Calculated properties

When Ga3O3(PO4) (R3m) is calculated with DFT-HSE06, the calculated lowest direct bandgap is 5.51 eV and the calculated band-gap energy (incl. SOC) is 5.51 eV.

When ScInTe3 (R3m) is calculated with DFT-HSE06, the calculated lowest direct bandgap is 1.41 eV.

We ran r2SCAN+U on Fe15Ge8O36 (P-1) and found that its calculated lowest direct bandgap is 0.95 eV.

When ordered In0.75Al0.25As (P-43m) is calculated with DFT-HSE06, the calculated lowest direct bandgap is 1.03 eV and the calculated band-gap energy (incl. SOC) is 0.91 eV.

We ran HSE06+D3 on CdBeTe2 (I-42d) and found that its calculated lowest direct bandgap is 2.67 eV, its calculated band-gap energy (incl. SOC) is 2.35 eV, its D_calc is 5.89 g cm⁻³ and its energy relative to competing phases is 18 meV atom⁻¹.

We ran DFT-HSE06 on GeSCl2 (Pnna) and found that its calculated lowest direct bandgap is 4.47 eV.

When Sb6O8Te (R-3) is calculated with DFT-HSE06, the calculated lowest direct bandgap is 2.46 eV, the calculated band-gap energy (incl. SOC) is 2.35 eV, the D_calc is 5.48 g cm⁻³ and the energy relative to competing phases is 98 meV atom⁻¹.

We ran DFT-HSE06 on BaW2O6(TeO3) (Pnma) and found that its calculated lowest direct bandgap is 4.29 eV and its calculated band-gap energy (incl. SOC) is 4.15 eV.

We ran DFT-HSE06 on NaBiTe2 (R-3m) and found that its calculated lowest direct bandgap is 1.85 eV.

We ran DFT-HSE06 on SrLuCuS3 (Cmcm) and found that its calculated lowest direct bandgap is 2.49 eV and its calculated band-gap energy (incl. SOC) is 2.26 eV.

We ran DFT-HSE06 on HgInSbTe (R3m) and found that its calculated lowest direct bandgap is 0.20 eV and its calculated band-gap energy (incl. SOC) is 0.00 eV.

We ran DFT-HSE06 on Ba2BiFeSe5 (Pnma) and found that its calculated lowest direct bandgap is 1.87 eV and its calculated band-gap energy (incl. SOC) is 1.73 eV.